Simulation summary

We ran LAK ΔSCF on r2SCAN geometries on an O atom (neighbours Ga at 1.90 Å (which has 3 O), In at 2.12 Å (5 O), In at 2.12 Å (5 O); 3.16 Å from the defect) at an O vacancy holding one H (charge -1; as H on metal; the missing O was bonded to 2 In and 1 Ga; nearest metals In at 1.9 Å, In at 2.5 Å, Ga at 3.1 Å, Ga at 3.7 Å and Ga at 3.8 Å) in a-InGaZnO4 (remark: not checked against measurements; a learned potential made the glass; it may ionize in a larger cell; metals trap two of the electrons, and in HSE06 such forms are almost never as stable as charge +1; without the cell's charged background, about 0.2 eV higher per unit of positive charge) and found that its ΔBE(O 1s) relative to the O mean in the defect-free film is -0.87 eV.